r2SCAN meta-GGA run on AcPtI, neutral Pt vacancy in a sheet, 24-atom cell finished: calculated highest occupied to lowest unoccupied eigenvalue gap = 0.042 eV